Calculated properties

Calculations on YPd<sub>4</sub>Cu<sub>2</sub>Si (space group R-3m) (biaxially strained by +0.75% in the (0001) plane) with DFT-LDA yield a DOS within ~0.2 eV of E<sub>F</sub> of 0.474 states/eV per atom.
Calculations on MgTiHgGa (space group Pmmm) with LDA (VWN) yield a DOS within ~0.2 eV of E<sub>F</sub> of 0.474 states/eV per atom and an average Fermi velocity of 4.232 10⁵ m/s.
With r2SCAN+D3(BJ), we obtain for SbSe (space group Imm2) (-4.5% (010) biaxial strain, out-of-plane dimension fixed) a DOS within ~0.2 eV of E<sub>F</sub> of 0.105 states/eV per atom, an E<sub>strained</sub> − E<sub>unstrained</sub> of 53.60 meV per atom and a ⟨σ<sub>∥</sub>⟩ (tension positive) of -7.609 GPa.
With r2SCAN+D3(BJ)-ATM, we obtain for YPdAl<sub>5</sub> (space group P4/mmm) (uniaxially strained by -0.5% along [100]) a DOS within ~0.2 eV of E<sub>F</sub> of 0.284 states/eV per atom, an E<sub>strained</sub> − E<sub>unstrained</sub> of 0.270 meV per atom and a σ<sub>uniaxial</sub> (tensile > 0) of -0.984 GPa.